DFT results

cubic La2O3 (Ia-3), Ta on La's site, on the 24d site with 6 O neighbours at a mean 2.45 Å, with the pure elements as reservoirs by r2SCAN with HSE06 band edges (remark: a lower state may be missing; not checked against measurements) -> midgap formation energy 0.40 eV, ground-state defect charge for EF − EV = Eg/2 2 e
Zn2SnO4 (P4122), Al on Sn's site, with the pure elements as reservoirs by r2SCAN with HSE06 band edges (remark: not checked against measurements) -> midgap formation energy -2.00 eV, ground-state defect charge for EF − EV = Eg/2 -1 e
orthorhombic germanium monoselenide, Cd_Ge defect, chemical potentials referenced to the elemental phases by rev-vdW-DF2 with HSE06 band edges (remark: not checked against measurements) -> midgap formation energy 0.10 eV, ground-state defect charge for EF − EV = Eg/2 0.00 e
ordered AlSb0.75As0.25 (No. 215), Cd_Al defect, chemically ordered alloy, elemental reservoirs (Δμi = 0 for all species) by HSE (remark: not checked against measurements) -> midgap formation energy 0.77 eV, ground-state defect charge for EF − EV = Eg/2 -1 e, formation energy E_f of the defect with charge -1 for a Fermi level at the top of the valence band 1.48 eV
rhombohedral Bi2Se3 (R-3m), Sb on Se's site, on the 6c site with 3 Bi neighbours at a mean 2.85 Å, with the pure elements as reservoirs by r2SCAN+rVV10 with HSE06 band edges (remark: not checked against measurements) -> midgap formation energy 1.37 eV, ground-state defect charge for EF − EV = Eg/2 -1 e
Aurivillius-phase SBT (No. 36), F_i defect, chemical potentials referenced to the elemental phases by r2SCAN with HSE06 band edges (remark: a lower state may be missing; not checked against measurements) -> midgap formation energy -1.36 eV, ground-state defect charge for EF − EV = Eg/2 -1 e
ordered Ga0.875Al0.125As (No. 216), Zr_Al defect, chemically ordered alloy, elemental reservoirs (Δμi = 0 for all species) by rev-vdW-DF2 with HSE06 band edges (remark: not checked against measurements) -> midgap formation energy 1.10 eV, ground-state defect charge for EF − EV = Eg/2 1 e
tetragonal PbTiO3 (P4mm), interstitial Ar, with the pure elements as reservoirs by r2SCAN with HSE06 band edges (remark: a lower state may be missing; the guest may have taken a host atom's site; not checked against measurements) -> midgap formation energy 5.22 eV, ground-state defect charge for EF − EV = Eg/2 0.00 e
ordered GeSe0.25S0.75 (No. 2), Hf_Ge defect, ordered alloy, 2i site 3-fold coordinated by S, average bond length 2.44 Å, elemental reservoirs by HSE (remark: a hybrid suits this metal reservoir poorly; not checked against measurements) -> midgap formation energy -1.43 eV, ground-state defect charge for EF − EV = Eg/2 2 e, formation energy E_f of the defect with charge +2 for a Fermi level at the top of the valence band -3.06 eV, formation energy E_f of the defect with charge +1 for a Fermi level at the top of the valence band -2.19 eV, formation energy E_f of the defect with charge 0 for a Fermi level at the top of the valence band -0.97 eV
cubic perovskite strontium titanium oxide, Cd_Sr defect, chemical potentials referenced to the elemental phases by rev-vdW-DF2 with HSE06 band edges (remark: not checked against measurements) -> midgap formation energy 5.26 eV, ground-state defect charge for EF − EV = Eg/2 0.00 e
rock salt lead(II) selenide (No. 225), Ru_Pb defect, chemical potentials referenced to the elemental phases by r2SCAN+rVV10 with HSE06 band edges (remark: not checked against measurements) -> midgap formation energy 2.78 eV, ground-state defect charge for EF − EV = Eg/2 1 e
ordered Mg0.125Zn0.875Se (No. 216), Ta_Zn defect, ordered alloy, 4-fold Se-coordinated 4b site, mean host bond length 2.47 Å, pure-element chemical potentials by r2SCAN with HSE06 band edges (remark: not checked against measurements) -> midgap formation energy 2.14 eV, ground-state defect charge for EF − EV = Eg/2 1 e
ordered Hf0.5Zr0.5O2 (No. 4), Sc_Hf defect, chemically ordered alloy, elemental reservoirs (Δμi = 0 for all species) by HSE (remark: a hybrid suits this metal reservoir poorly; not checked against measurements) -> midgap formation energy 0.75 eV, ground-state defect charge for EF − EV = Eg/2 -1 e, formation energy E_f of the defect with charge +1 for a Fermi level at the top of the valence band 1.49 eV, formation energy E_f of the defect with charge -1 for a Fermi level at the top of the valence band 3.62 eV
Pb2ZrTiO6 (PZT 50/50) (No. 160), Nb_Pb defect, at the 3a Wyckoff position, CN = 9 (O), d_avg = 2.77 Å, Δμi = 0 for all exchanged species, referenced to the pure elements by HSE (remark: a lower state may be missing; a hybrid suits this metal reservoir poorly; not checked against measurements) -> midgap formation energy -2.49 eV, ground-state defect charge for EF − EV = Eg/2 3 e, formation energy E_f of the defect with charge +3 for a Fermi level at the top of the valence band -8.37 eV, formation energy E_f of the defect with charge +2 for a Fermi level at the top of the valence band -5.93 eV, formation energy E_f of the defect with charge +1 for a Fermi level at the top of the valence band -2.88 eV, formation energy E_f of the defect with charge 0 for a Fermi level at the top of the valence band 0.27 eV
Y3Al5O12 garnet, Ag_i defect, chemical potentials referenced to the elemental phases by rev-vdW-DF2 with HSE06 band edges (remark: a lower state may be missing; not checked against measurements) -> midgap formation energy 5.78 eV, ground-state defect charge for EF − EV = Eg/2 1 e
ordered Mg0.25Zn0.75Se (No. 215), In_Mg defect, chemically ordered alloy, elemental reservoirs (Δμi = 0 for all species) by HSE (remark: not checked against measurements) -> midgap formation energy 1.37 eV, ground-state defect charge for EF − EV = Eg/2 1 e, formation energy E_f of the defect with charge +1 for a Fermi level at the top of the valence band 0.05 eV
GaAlSb2 (P-4m2), Hf on Al's site, an ordered alloy, with the pure elements as reservoirs by HSE (remark: a hybrid suits this metal reservoir poorly; not checked against measurements) -> midgap formation energy 1.52 eV, ground-state defect charge for EF − EV = Eg/2 1 e, formation energy E_f of the defect with charge +1 for a Fermi level at the top of the valence band 0.97 eV, formation energy E_f of the defect with charge 0 for a Fermi level at the top of the valence band 1.76 eV
Mg3CdTe4 (P-43m), interstitial Na, an ordered alloy, with the pure elements as reservoirs by rev-vdW-DF2 with HSE06 band edges (remark: a lower state may be missing; not checked against measurements) -> midgap formation energy -0.50 eV, ground-state defect charge for EF − EV = Eg/2 1 e
argutite (germanium oxide), Ru_Ge defect, chemical potentials referenced to the elemental phases by r2SCAN with HSE06 band edges (remark: not checked against measurements) -> midgap formation energy 2.22 eV, ground-state defect charge for EF − EV = Eg/2 0.00 e
rhombohedral antimony tritelluride (No. 166), K_i defect, chemical potentials referenced to the elemental phases by r2SCAN+rVV10 with HSE06 band edges (remark: an unsure finite-size correction; a lower state may be missing; not converged with the cell's size; not checked against measurements) -> midgap formation energy -0.46 eV, ground-state defect charge for EF − EV = Eg/2 1 e
ferroelectric lithium tantalate, Pt_Ta defect, chemical potentials referenced to the elemental phases by rev-vdW-DF2 with HSE06 band edges (remark: not checked against measurements) -> midgap formation energy 9.09 eV, ground-state defect charge for EF − EV = Eg/2 -1 e
ordered ZnSe0.25S0.75 (No. 215), As_i defect, chemically ordered alloy, elemental reservoirs (Δμi = 0 for all species) by HSE (remark: a lower state may be missing; not checked against measurements) -> midgap formation energy 3.92 eV, ground-state defect charge for EF − EV = Eg/2 0.00 e, formation energy E_f of the defect with charge +1 for a Fermi level at the top of the valence band 2.49 eV, formation energy E_f of the defect with charge 0 for a Fermi level at the top of the valence band 3.92 eV, formation energy E_f of the defect with charge -1 for a Fermi level at the top of the valence band 6.03 eV
Al2SbAs (P-4m2), Ni on Al's site, an ordered alloy, with the pure elements as reservoirs by HSE (remark: a hybrid suits this metal reservoir poorly; not checked against measurements) -> midgap formation energy 1.22 eV, ground-state defect charge for EF − EV = Eg/2 -1 e, formation energy E_f of the defect with charge 0 for a Fermi level at the top of the valence band 1.54 eV, formation energy E_f of the defect with charge -1 for a Fermi level at the top of the valence band 1.89 eV
InAl3As4 (P-43m), interstitial Pt, an ordered alloy, with the pure elements as reservoirs by rev-vdW-DF2 with HSE06 band edges (remark: a lower state may be missing; not checked against measurements) -> midgap formation energy 1.43 eV, ground-state defect charge for EF − EV = Eg/2 0.00 e
BiSbTe3 (No. 10), Mo_Bi defect, chemically ordered alloy, elemental reservoirs (Δμi = 0 for all species) by rev-vdW-DF2 with HSE06 band edges (remark: an unsure finite-size correction; not checked against measurements) -> midgap formation energy 1.38 eV, ground-state defect charge for EF − EV = Eg/2 0.00 e
luzonite Ga0.75Al0.25As (No. 215), Bi_As defect, chemically ordered alloy, elemental reservoirs (Δμi = 0 for all species) by rev-vdW-DF2 with HSE06 band edges (remark: not checked against measurements) -> midgap formation energy 1.45 eV, ground-state defect charge for EF − EV = Eg/2 0.00 e
Si2CN4 (silicon carbodiimide nitride) (No. 41), Ag_C defect, chemical potentials referenced to the elemental phases by r2SCAN with HSE06 band edges + a polaron self-interaction correction (remark: not converged with the cell's size; not checked against measurements) -> midgap formation energy 6.25 eV, ground-state defect charge for EF − EV = Eg/2 -2 e
B4C (boron carbide) (No. 8), Ag_i defect, chemical potentials referenced to the elemental phases by rev-vdW-DF2 with HSE06 band edges (remark: a lower state may be missing; not checked against measurements) -> midgap formation energy 7.43 eV, ground-state defect charge for EF − EV = Eg/2 1 e
C (carbon) (No. 227), I_C defect, chemical potentials referenced to the elemental phases by rev-vdW-DF2 with HSE06 band edges (remark: not checked against measurements) -> midgap formation energy 22.72 eV, ground-state defect charge for EF − EV = Eg/2 1 e
Bi3SbTe6 (No. 166), Mo_i defect, chemically ordered alloy, elemental reservoirs (Δμi = 0 for all species) by rev-vdW-DF2 with HSE06 band edges (remark: a lower state may be missing; not checked against measurements) -> midgap formation energy 2.12 eV, ground-state defect charge for EF − EV = Eg/2 2 e
ordered Ga0.75Al0.25P (No. 215), Pd_i defect, chemically ordered alloy, elemental reservoirs (Δμi = 0 for all species) by rev-vdW-DF2 with HSE06 band edges (remark: a lower state may be missing; not checked against measurements) -> midgap formation energy 1.18 eV, ground-state defect charge for EF − EV = Eg/2 0.00 e
ordered In0.75Al0.25As (No. 215), vanadium replacing In, chemically ordered alloy, elemental reservoirs (Δμi = 0 for all species) by rev-vdW-DF2 with HSE06 band edges (remark: not checked against measurements) -> midgap formation energy 0.86 eV, ground-state defect charge for EF − EV = Eg/2 0.00 e